Calculated properties

MgCdPt$_3$Si [R3m, rhombohedral] by PET-OMAD-S (machine-learned potential) -> C$_{44}$ 47.36 GPa, Poisson's ratio ν$_H$ in the Hill approximation 0.323, polycrystalline longitudinal sound velocity 4.435 km s⁻¹, polycrystalline transverse sound velocity 2.266 km s⁻¹, Debye temperature Θ$_D$ from the average sound velocity 299.4 K